(CH3)2NNH2 on ruthenium(0001) with a chd precoverage of 1.9 per nm², 1.59 nm² cell, chd: 1,3-cyclohexadiene | rev-vdW-DF2 | minimum bond length from adsorbed-species nitrogen to surface ruthenium 2.20 Å | r_max(C–N), adsorbate-internal bonds 1.48 Å | d_N–N of the adsorbed species 1.48 Å